1. amorphous 1:4:1 indium-gallium-zinc oxide, Ga atom (neighbours O at 1.87, 1.88 and 1.90 Å; H at 1.55 Å; nearest metal Zn at 2.83 Å; 1.55 Å from the defect) at an O vacancy holding two H (charge 0; as two H on metals; the missing O was bonded to 3 Ga; nearest metals Ga at 2.1 Å, Ga at 2.3 Å, Ga at 2.9 Å, Zn at 3.0 Å and Ga at 3.2 Å): r2SCAN ΔSCF (remark: not checked against measurements; a learned potential made the glass; includes a lasting rearrangement of the glass) core-level Ga 2p binding-energy shift (relative to its element's mean in the defect-free film) -0.14 eV
2. SiO2/GaN system (polar GaN orientations), Ga atom (bonded to 1 F at 1.78 Å and 3 N at 1.93 to 1.95 Å; bonded to the added F; 0.8 Å into the GaN from the interface at the Ga face (0001) of GaN) at a Ga dangling bond (backed by three N) with added F (charge 0; at the interface at the Ga face (0001) of GaN) in a stack: r2SCAN ΔSCF on HSE06 geometries (remark: atoms' shifts narrowly missed their lab check; one small model of the interface) core-level Ga 2p binding-energy shift (relative to the same atom without the defect) 0.41 eV
3. rutile TiO2, V_O-Ga_Ti associate, charge +1, atom: Ga with 5 O at 1.86 to 1.97 Å, part of the defect: r2SCAN ΔSCF (remark: such values missed their lab check, which had only other elements) core-level Ga 2p binding-energy shift (relative to Ga on Ti's site at charge -1) 0.28 eV, initial-state part of the Ga 2p shift (relative to Ga on Ti's site at charge -1) 0.35 eV, final-state (screening) part of the Ga 2p shift (relative to Ga on Ti's site at charge -1) -0.07 eV
4. 4H-SiC, Ga_Si-F_C associate, 4H polytype, charge +2, on the Si site with 4 C at 1.89 to 1.90 Å and the C site with 4 Si at 1.89 Å, atom: Ga with 3 C at 1.93 to 1.94 Å and 1 F at 2.36 Å, part of the defect: PBEsol ΔSCF on r2SCAN geometries (remark: such values missed their lab check, which had only other elements) core-level Ga 2p binding-energy shift (relative to Ga on Si's site at charge -1) 2.06 eV
5. amorphous ternary oxide containing indium and gallium in a mole ratio of 1 to 5, Ga atom (with a share of the trapped electrons; neighbours O at 1.87, 1.89 and 1.91 Å; nearest metal In at 2.74 Å; 1.62 Å from the defect) at an O vacancy (charge 0; the missing O was bonded to 1 In and 2 Ga; nearest metals Ga at 1.6 Å, Ga at 2.1 Å, In at 2.2 Å, Ga at 3.0 Å and Ga at 3.3 Å): HSE06 ΔSCF on r2SCAN geometries (remark: not checked against measurements; a learned potential made the glass) core-level Ga 2p binding-energy shift (relative to its element's mean in the defect-free film) -0.33 eV
6. amorphous ternary oxide containing indium and gallium in a mole ratio of 1 to 2, Ga atom (with a share of the trapped electrons; neighbours O at 1.92, 1.94, 2.00 and 2.04 Å; nearest metal Ga at 2.49 Å; 3.25 Å from the defect) at interstitial H (charge -1; as a hydroxyl; nearest metals Ga at 2.4 Å, In at 2.6 Å, Ga at 2.7 Å, Ga at 2.8 Å and Ga at 3.1 Å): LAK ΔSCF on r2SCAN geometries (remark: not checked against measurements; a learned potential made the glass; metals trap two of the electrons, and in HSE06 such forms are almost never as stable as charge +1; includes a lasting rearrangement of the glass; without the cell's charged background, about 0.2 eV higher per unit of positive charge) core-level Ga 2p binding-energy shift (relative to its element's mean in the defect-free film) -0.24 eV
7. a-HfO2/a-InGaZn4O7 stack, Ga atom (bonded to 4 O at 1.85 to 1.87 Å; 3.8 Å from the defect's centre; 1.8 Å into the amorphous InGaZn4O7 from the interface) at an O vacancy with added 2 H (charge +4; 2.0 Å into the amorphous InGaZn4O7 from the interface) in a stack: HSE06 ΔSCF (remark: atoms' shifts narrowly missed their lab check; one small model of the interface; includes a wider rearrangement of the stack; the passivant doesn't stay bonded at the defect) core-level Ga 2p binding-energy shift (relative to the same atom without the defect) 1.10 eV
8. a-Al2O3/a-InGaZnO4 stack, Ga atom (bonded to 3 O at 1.88 to 2.10 Å and 1 Zn at 2.46 Å; 1.4 Å from the defect's centre; 2.7 Å into the amorphous InGaZnO4 from the interface) at an O vacancy (charge 0; 3.9 Å into the amorphous InGaZnO4 from the interface) in a stack: r2SCAN ΔSCF on HSE06 geometries (remark: atoms' shifts narrowly missed their lab check; one small model of the interface; includes a wider rearrangement of the stack) core-level Ga 2p binding-energy shift (relative to the same atom without the defect) -1.01 eV